When the (0 1 0) surface of Ag3Zn3Ga2 intermetallic (C2/m) (slab thickness = 6.8 Å) is calculated with DFT (PBEsol), the electronic density of states near the Fermi level (within about 0.2 eV) is 0.274 states/eV per atom.
When SrAu2Sn2 intermetallic (P4/nmm) is calculated with rMS-RPBEl (remark: doubtful), the electronic density of states near the Fermi level (within about 0.2 eV) is 0.428 states/eV per atom.
We ran HSE06 hybrid DFT on a (101)-oriented film of barium cobalt silicide BaCo2Si2 (thickness: approx. 11 Å, indexing: ordered cell) and found that its electronic density of states near the Fermi level (within about 0.2 eV) is 0.252 states/eV per atom.
We ran DFT (PBEsol) on a (100)-oriented film of CaCuAl intermetallic (~14 Å thick, indexed on the ordered crystal's axes, outermost Cu replaced by Pt) (remark: doubtful) and found that its electronic density of states near the Fermi level (within about 0.2 eV) is 0.560 states/eV per atom.
When the barium gold tin arsenide Ba2Au2SnAs (P-6m2) is calculated with DFT (PBEsol), the electronic density of states near the Fermi level (within about 0.2 eV) is 0.548 states/eV per atom.
We ran r2SCAN meta-GGA on a (001)-oriented film of MnBiSe2Br (thickness ~13 Å, As replacing the outermost Bi atoms) and found that its electronic density of states near the Fermi level (within about 0.2 eV) is 0.162 states/eV per atom, its electron spin polarization in an energy window around EF is 65.02 % and its max. atomic spin moment ms is 4.501 Bohr magnetons.
When the (10-10) surface of YNiSn intermetallic (P-62m) (slab thickness = 12.5 Å) is calculated with optPBE-vdW, the electronic density of states near the Fermi level (within about 0.2 eV) is 0.668 states/eV per atom.
We ran HSE06 hybrid DFT on the (1 0 0) surface of strontium gold silicide SrAu3Si2 (C2/m) (slab thickness = 21.9 Å) and found that its electronic density of states near the Fermi level (within about 0.2 eV) is 0.259 states/eV per atom.
When the (1 0 0) surface of yttrium ruthenium silicide YRuSi (P4/nmm) (slab thickness = 14.6 Å) is calculated with HSE06 hybrid DFT, the electronic density of states near the Fermi level (within about 0.2 eV) is 0.555 states/eV per atom.
When the (1 0 0) surface of MgAg3ZnGa intermetallic (P2_1/m) (slab thickness = 22.2 Å) is calculated with r2SCAN-L, the electronic density of states near the Fermi level (within about 0.2 eV) is 0.303 states/eV per atom.
When the (1 0 0) surface of titanium tantalum niobium nitride Ti2TaNbN4 (I4/mmm) (slab thickness = 8.6 Å) is calculated with DFT (PBEsol), the electronic density of states near the Fermi level (within about 0.2 eV) is 0.485 states/eV per atom.
When Mn (R-3m) is calculated with optPBE-vdW, the electronic density of states near the Fermi level (within about 0.2 eV) is 1.408 states/eV per atom and the average band velocity magnitude at EF is 2.970 10⁵ m/s.
When the (1 0 1) surface of Y5Sc4In4 intermetallic (I4/m) (slab thickness = 4.4 Å) is calculated with r2SCAN meta-GGA, the electronic density of states near the Fermi level (within about 0.2 eV) is 0.808 states/eV per atom.
When the (100) surface of Zr8Cu (I4/mmm) (4.7 Å film) is calculated with DFT (PBEsol), the electronic density of states near the Fermi level (within about 0.2 eV) is 1.651 states/eV per atom.
We ran HSE06 hybrid DFT on the (100) surface of WZnAl2 (I-4m2) (7.4 Å film) and found that its electronic density of states near the Fermi level (within about 0.2 eV) is 0.230 states/eV per atom.
When the (1 0 0) surface of titanium germanide Ti3Ge2 (P4/mbm) (slab thickness = 10.1 Å) is calculated with MS0, the electronic density of states near the Fermi level (within about 0.2 eV) is 0.995 states/eV per atom.